{"formula": "Y2Co2O3S3", "sg": "P-4m2", "xc": "PW91", "N(E) within ~0.2 eV of EF [states/eV per atom]": 0.637, "spin polarization near EF [%]": -33.09, "largest on-site spin moment [μB]": 0.505}
{"formula": "CoNiGeSi", "sg": "P21", "case": "+1.5% biaxial strain in the (010) plane", "xc": "r²SCAN", "N(E) within ~0.2 eV of EF [states/eV per atom]": 0.427}
{"formula": "orthorhombic AuIn₂Sn₂", "sg": "Aea2", "case": "+4.5% (001) biaxial strain", "xc": "RPBE", "N(E) within ~0.2 eV of EF [states/eV per atom]": 0.379}
{"formula": "Ni3ZnN", "sg": "Pm-3m", "case": "on the lattice of Mn3ZnN", "xc": "BLYP", "N(E) within ~0.2 eV of EF [states/eV per atom]": 0.834, "largest on-site spin moment [μB]": 0.000}
{"formula": "orthorhombic HfTiSi₂", "sg": "Pmc2₁", "case": "+2% (001) biaxial strain", "xc": "PBE", "N(E) within ~0.2 eV of EF [states/eV per atom]": 0.288, "strain energy [meV/atom]": 10.28, "mean in-plane stress σ∥ (positive = tensile) [GPa]": 5.016}
{"formula": "CuInAl", "sg": "Fmmm", "xc": "AM05", "N(E) within ~0.2 eV of EF [states/eV per atom]": 0.356}
{"formula": "TaAg2", "sg": "I4/mmm", "case": "at 9 GPa", "xc": "r2SCAN+SOC", "N(E) within ~0.2 eV of EF [states/eV per atom]": 0.601, "Fermi-surface average of vF [10⁵ m/s]": 6.339}
{"formula": "Hf4PtMg", "sg": "C2/m", "xc": "LDA", "N(E) within ~0.2 eV of EF [states/eV per atom]": 0.657}